First-principles data

formula, space group, case, theory, remark, net spin moment of the cell [μB], largest spin moment on one atom [μB]
RbKTiCl6, "F-43m, No. 216", "Sb-for-Ti substitution, 1 in 4", GGA-PBEsol, -, 1, 0.192
α-tungsten(VI) oxide, "P4/nmm, No. 129", "Nb-for-W substitution, 25% Nb", GGA-PBE, doubtful, 0.147, 0.013
2H graphite (carbon), -, "neutral H interstitial, 36-atom cell", SCC-DFTB+LJ (tight binding), "doubtful: the moment doesn't fit the electron count, so bands are partly filled on this k-mesh", 0.512, 0.077
Zr3SiO8, "P-43m, No. 215", "neutral Si vacancy defect, 48-atom cell", r²SCAN+rVV10, -, 4, 0.683
Bi2FeAlO6, "R3, No. 146", "Pb-for-Bi substitution (site 2 of 2), 1 in 6", TPSS, -, 14, 3.977
WCrS2Se2, "P3m1, No. 156", "As-for-S substitution (next to 3 Cr), under -2% of biaxial strain in the (0001) plane, 1 in 8", LDA, doubtful, 0.000, 0.000
CdMnO2, C2/m, "neutral Cd-on-Mn antisite, 32-atom cell", GGA-PBE, -, 4.979, 4.342
InGa3Te2Se2, P3m1, "As substituting for Se (next to 3 Ga), 1 in 8", r²SCAN+D3(BJ), doubtful, 0.223, 0.033
NaLiTa2O6, R3, "W substituting for Ta (site 2 of 2), 1 in 8", optB86b-vdW, doubtful, 0.332, 0.183
sodium germanate, "Cm, No. 8", "Sb-for-Ge substitution, 1 in 6", GGA-PBEsol, -, 0.999, 0.176
ordered Sn0.2Si0.8C, "Cm, No. 8", "neutral Si vacancy defect (site 4 of 4), 30-atom cell", GGA-PBEsol, -, 2.002, 0.345
TaSbO5, "Pm, No. 6", "N-for-O substitution (next to 2 Sb), 1 in 20", r²SCAN, -, 1, 0.726